According to r2SCAN meta-GGA, Tl₂MgNiAl₁₀F₃₆ (space group P3m1) has a formation enthalpy of -3.6 eV atom⁻¹.